At the HSE06 ΔSCF level, an Al atom (bonded to 4 O at 1.75 to 1.78 Å; 2.2 Å from the defect's centre; 4.4 Å into the amorphous Al2O3 from the interface at the Ga face (0001) of Al0.25Ga0.75N) at interstitial H (charge +1; 4.9 Å into the amorphous Al2O3 from the interface at the N face (000-1) of Al0.25Ga0.75N) in a stack of Al2O3 on Al0.25Ga0.75N(0001) (remark: atoms' shifts narrowly missed their lab check; one small model of the interface; the glass has partly ordered; the frozen core made Al's shifts 12% off in test molecules; includes this model's interface dipole) shows a ΔBE(Al 2p) vs. the interior average of defect-free Al₀.₂₅Ga₀.₇₅N of 1.84 eV.

At the r²SCAN ΔSCF on HSE06 geometries level, an Al atom (bonded to 3 O at 1.81 to 1.82 Å and 1 Zr at 2.89 Å; 1.6 Å from the defect's centre; 1.2 Å into the amorphous Al2O3 from the interface) at an O vacancy (charge 0; 0.5 Å into the amorphous Al2O3 from the interface) in a stack of amorphous ZrO₂ film on amorphous Al₂O₃ (remark: atoms' shifts narrowly missed their lab check; one small model of the interface; the frozen core made Al's shifts 12% off in test molecules) shows an Al 2p core-level shift with respect to the mean binding energy in the interior of a-Al₂O₃ without the defect of -1.56 eV.

According to PBEsol ΔSCF on r²SCAN geometries, the Al_Ga–F_N pair in wurtzite gallium nitride (space group P6₃mc, #186) (charge 0, atom: Al with 1 F at 1.75 Å and 3 N at 1.85 to 1.86 Å, part of the defect) (remark: such values missed their lab check, which had only other elements) has an Al 2p BE shift referenced to the aluminum-on-gallium defect with charge 0 of 0.53 eV.

At the HSE06 ΔSCF on r²SCAN geometries level, the Al_Y–N_O pair in cubic yttrium oxide (space group Ia-3, #206) (charge -1, on the Y site with 6 O at 2.25 to 2.33 Å, atom: Al with 3 O at 1.87 to 1.94 Å and 1 N at 1.91 Å, part of the defect) (remark: such values missed their lab check, which had only other elements) shows an Al 2p BE shift referenced to the aluminum-on-yttrium defect with charge 0 of -0.90 eV.

At the r²SCAN ΔSCF level, the Al_Si–V_O pair in zirconium silicate (space group I4₁/amd, #141) (charge +1, atom: Al with 4 O at 1.71 to 1.97 Å, part of the defect) (remark: such values missed their lab check, which had only other elements) shows an Al 2p BE shift referenced to the aluminum-on-silicon defect with charge -1 of 1.36 eV, an initial-state Al 2p binding-energy shift with respect to the Al_Si defect with charge -1 of 1.39 eV and a core-hole screening contribution to the Al 2p binding-energy shift with respect to substitutional Al_Si with charge -1 of -0.03 eV.

According to HSE06 ΔSCF on r²SCAN geometries, a complex of an Al-on-Si substitution and a vanadium-on-Si substitution in 4H-silicon carbide (4H polytype, charge 0, on the Si site with 4 C at 1.89 to 1.90 Å and the Si site with 4 C at 1.88 to 1.89 Å, atom: Al with 4 C at 1.96 to 2.03 Å, part of the defect) (remark: such values missed their lab check, which had only other elements) has an Al 2p BE shift referenced to the aluminum-on-silicon defect with charge -1 of 0.62 eV.

According to LAK ΔSCF on r²SCAN geometries, an Al atom (bonded to 8 Ti at 2.63 to 2.84 Å and 1 Nb at 2.65 Å; bonded to the added Nb; 0.3 Å into the electrode from the electrode's outer plane) at Nb on Hf's site (2.2 Å into the monoclinic HfO2(001) from the electrode's outer plane) in a stack of monoclinic-phase HfO₂(001) capacitor with Ti₃AlC(001) electrodes (remark: atoms' shifts narrowly missed their lab check; one small model of the interface; the stack's own moments are left out; the frozen core made Al's shifts 12% off in test molecules) has an Al 2p binding energy shift with respect to the average peak position within the electrode without the defect of -0.81 eV.